Simulation summary

1. GeS (germanium monosulfide) in P6$_{3}$/mmc: PBE average DOS within approximately ±0.2 eV of the Fermi level 0.116 states/eV per atom, ΔE relative to the B1 phase 86.86 meV atom⁻¹
2. Zr$_{3}$C$_{2}$ in P6$_{3}$/mmc, at the lattice parameters of Ti$_{3}$C$_{2}$: r2SCAN average DOS within approximately ±0.2 eV of the Fermi level 0.152 states/eV per atom
3. L10 TiGa, +1.6% isotropic strain within the (001) plane: WC average DOS within approximately ±0.2 eV of the Fermi level 0.714 states/eV per atom, mean Fermi speed 4.182 10⁵ m/s
4. SnCdTe$_{2}$ in R$\bar{3}$m, at the lattice parameters of SnZnTe$_{2}$: PBEsol average DOS within approximately ±0.2 eV of the Fermi level 0.298 states/eV per atom, mean Fermi speed 7.755 10⁵ m/s
5. tetragonal rutile vanadium dioxide: PBEsol average DOS within approximately ±0.2 eV of the Fermi level 0.503 states/eV per atom, spin polarisation near the Fermi level 83.03 %, largest on-site spin moment 1.015 μB
6. AuTlH$_{4}$ in Cmmm: optB88-vdW average DOS within approximately ±0.2 eV of the Fermi level 0.083 states/eV per atom
7. LaHF in F$\bar{4}$3m, under 12 GPa pressure: PBE average DOS within approximately ±0.2 eV of the Fermi level 0.410 states/eV per atom, mean Fermi speed 4.463 10⁵ m/s
8. TiIrSi$_{2}$ in Pmmm: PBEsol average DOS within approximately ±0.2 eV of the Fermi level 0.541 states/eV per atom, mean Fermi speed 4.314 10⁵ m/s, G$_{VRH}$ 35.81 GPa, Young's modulus E in the Hill approximation 101.5 GPa, ν$_{VRH}$ 0.417, polycrystalline longitudinal sound velocity 5.249 km s⁻¹